DFT results

HSE06 hybrid DFT run on interstitial O in amorphous In-Ga-Zn oxide (In:Ga:Zn = 1:3:2), at a site where it rests at charge 0 as a peroxide ion, with O bonded to Ga at 1.96 Å, Zn at 2.13 Å, and O bonded to Ga at 1.94 Å, Ga at 2.19 Å, Fermi level at the conduction band minimum, against ½O2 (remark: a learned potential made the glass; not checked against measurements, and a related check on crystals missed; a single hole may be bound too weakly; one site in one model) finished: formation energy (charge -1) = 0.09 eV
DD-RSH-CAM run on tetragonal perovskite lead titanium oxide, copper on the lead site (Cu_Pb) (remark: this method missed its lab check on levels) finished: zero phonon line (hole capture at charge -1) = 3.25 eV, relaxation energy (hole capture at charge -1) = 1.79 eV, mean phonon energy (hole capture at charge -1) = 47 meV, lower bound on the Huang Rhys factor (hole capture at charge -1) = 38.2, classical barrier to nonradiative capture (hole capture at charge -1) = 0.30 eV, emission peak if radiative (hole capture at charge -1) = 1.47 eV
HSE06-D3(BJ)//r²SCAN+rVV10 run on β-phase Ga2O3(010) surface after hydroxylation, with areal densities of 5.8 nm⁻² for terminal OH and 5.8 nm⁻² for bridging OH, reaction O-H* + InCl3 → O-InCl2* + HCl (first ligand exchange), 1.37 nm² cell (remark: r2SCAN+rVV10 missed its lab check on barriers; no saddle was found) finished: activation barrier (from the adsorbed state) = 2.28 eV
HSE06 on r²SCAN geometries run on amorphous oxide with a metal composition of In:Ga:Zn = 1:3:6, O atom (bonded to 1 Ga and 3 Zn; 3.84 Å from the defect) at an O vacancy holding one H (charge -1; as H on metal; the missing O was bonded to 1 Ga and 3 Zn; nearest metals Zn at 1.4 Å, Zn at 1.4 Å, Zn at 1.6 Å, Zn at 3.4 Å and Zn at 3.4 Å) (remark: such values missed their lab check; a learned potential made the glass; metals trap two of the electrons, and in HSE06 such forms are almost never as stable as charge +1) finished: quadrupole coupling C_Q of ¹⁷O = -3.10 MHz
TASK run on germanium dangling bond backed by three germanium atoms near the interface between nitrided GeO2 and (001) germanium, 0.9 Å into the Ge from interface 2 (remark: one site in one model; the same calculation in HSE06 failed its lab check on Si and SiC) finished: effective correlation energy U (charge 0) = 0.54 eV
LAK ΔSCF on r²SCAN geometries run on amorphous HfO2 between TaN(001) electrodes, Ta atom (bonded to 6 N at 2.12 to 2.41 Å; 2.0 Å into the electrode from the electrode's outer plane) in a stack (remark: atoms' shifts narrowly missed their lab check; one small model of the interface) finished: difference of the Ta 4f binding energy from that of gaseous TaF5 (the solid's counted from the Fermi level, and the gas's from the vacuum level) = -12.01 eV, core-level Ta 4f binding-energy shift (relative to the mean line inside the electrode) = -0.35 eV
HSE06 ΔSCF on r²SCAN+rVV10 geometries run on (10-10) face of beta-Si3N4 bearing 4.5 NH2 and 4.5 NH species per square nanometre, surface N atom (bonded to H and Si, and to Hf of the adsorbate; donating an H bond to N; level with the adsorbate-free surface's top heavy atom) beside the adsorbed product of the step N-H* + HfCl4 → N-HfCl3* + HCl, coverage 0.76 per nm² (remark: its lab check passed, but had no case like this; the product may have lower forms) finished: core-level N 1s binding energy (from the vacuum level of the adsorbate-free surface, calibrated to one measured line) = 401.10 eV, core-level N 1s binding-energy shift (relative to the substrate's own line) = -0.30 eV
ωB97X-D3(BJ) run on gaseous ReI4⁻, quintet, anion of: rhenium tetraiodide finished: Hirshfeld charge on the Re atom = 0.14 e, Hirshfeld charge on each I atom = -0.28 e, Hirshfeld spin population on the Re atom = 3.26, Hirshfeld spin population on each I atom = 0.18
rev-vdW-DF2 run on overlayer of CH3C on Al-terminated RuAl(100), 1.07 nm² cell finished: work function (4.7 per nm²) = 3.47 eV, mean Bader charge per adsorbate (4.7 per nm²) = -1.74 e, work function (5.6 per nm²) = 3.43 eV, mean Bader charge per adsorbate (5.6 per nm²) = -1.72 e, work function (6.5 per nm²) = 3.73 eV, mean Bader charge per adsorbate (6.5 per nm²) = -1.71 e
HSE06 on r²SCAN geometries run on amorphous InGaZnO4, In atom (bonded to 6 O at 2.04 to 2.61 Å), defect-free, quenched sample 5 (remark: such values missed their lab check, which had only other elements; a learned potential made the glass; the sign means little, as η is near 1) finished: quadrupole coupling C_Q of ¹¹⁵In = -282 MHz
transition-state theory on ωB97M-V//r²SCAN+rVV10 run on amorphous Al2O3 with 7.2 OH/nm², reaction O-H* + Ta(NMe2)5 → O-Ta(NMe2)4* + HNMe2 (Ta(NMe2)5 = pentakis(dimethylamido)tantalum), 1.11 nm² cell, gas at 10 Pa (remark: r2SCAN+rVV10 missed its lab check on sticking probabilities; crowded by its periodic images; includes a rearrangement of the surface; one patch of a glass that a learned potential made; other bonds change too; the slab has a lower form) finished: log10 of the net rate per site in s⁻¹, ignoring competing reactions (150 °C) = 4.1, log10 of the net rate per site in s⁻¹, ignoring competing reactions (250 °C) = 4.1, log10 of the net rate per site in s⁻¹, ignoring competing reactions (350 °C) = 4.0, log10 of the net rate per site in s⁻¹, ignoring competing reactions (450 °C) = 4.0
HSE06 + one-dimensional multiphonon theory run on α-quartz silicon dioxide, tellurium on the oxygen site (Te_O), net spin 1 μB at charge +1 and 0 μB at charge 0 (remark: other routes probably dominate; such values missed their lab check badly, and real capture can be far faster) finished: direct multiphonon capture cross-section at 300 K (hole capture at charge 0) = 6e-23 cm², direct multiphonon capture cross-section at 150 K (hole capture at charge 0) = 2.6e-23 cm², direct multiphonon capture cross-section at 450 K (hole capture at charge 0) = 2.2e-22 cm², direct multiphonon capture coefficient at 300 K (hole capture at charge 0) = 3.4e-16 cm³/s, activation energy of the capture cross-section near 300 K (hole capture at charge 0) = 0.06 eV
r²SCAN ΔSCF on r²SCAN+rVV10 geometries run on gaseous hexamethyldisilazane (SiMe3(NHSiMe3)), Si atom (bonded to N and 3 C; one of 2 alike), isolated molecule finished: core-level Si 2p3/2 binding energy (from the vacuum level, calibrated to one measured line) = 105.89 eV, core-level Si 2p3/2 binding-energy shift (relative to Si bonded to 4 H in gaseous SiH4) = -1.21 eV, initial-state part of the Si 2p3/2 shift (relative to Si bonded to 4 H in gaseous SiH4) = -0.56 eV, final-state (screening) part of the Si 2p3/2 shift (relative to Si bonded to 4 H in gaseous SiH4) = -0.65 eV
r2SCAN meta-GGA run on metallic rhodium (Rh) (space group #225), in shear on (111) along [1-10], other stresses relaxed finished: volume change (at 1.4% shear strain) = 0.0 %, volume change (at 3.5% shear strain) = 0.1 %, volume change (at 7% shear strain) = 0.3 %, volume change (at 10.5% shear strain) = 0.6 %, volume change (at 12.2% shear strain) = 0.8 %, volume change (at 14% shear strain) = 1.0 %
unimolecular rate theory on ωB97M(2)//PBE0-D3(BJ) run on gaseous Ni(CH2CHCH2)2, 10 Pa in 100 Pa of N2 (remark: the same calculation in ωB97M-V missed its lab check on main-group rates; the fastest channel needs a change of spin, so may be far slower; far from the other functionals) finished: log10 of an upper bound on the total one-step unimolecular decomposition rate in s⁻¹ (100 °C) = -38.0, log10 of an upper bound on the total one-step unimolecular decomposition rate in s⁻¹ (200 °C) = -25.7, log10 of an upper bound on the total one-step unimolecular decomposition rate in s⁻¹ (300 °C) = -17.7, log10 of an upper bound on the total one-step unimolecular decomposition rate in s⁻¹ (400 °C) = -12.1, temperature at which an upper bound on the total one-step unimolecular decomposition rate reaches 0.01 s⁻¹ = 710 °C
optB88-vdW//rev-vdW-DF2 run on the reaction CHNH* → CNH* + H* on Mo(321) (remark: the same calculation in rev-vdW-DF2 missed its lab check) finished: activation barrier from the adsorbed reactant = 0.59 eV